Simulation summary

## HfTi3S8 [P-4m2]
SevenNet-0 (machine-learned potential) results
lowest q = 0 optical phonon frequency ν_opt (minus sign if imaginary): -30.16 cm⁻¹

## InGaAl2N4 [P3m1], +1% biaxial strain in the (11-20) plane
HSE06@PBE results
computed E_gap: 1.94 eV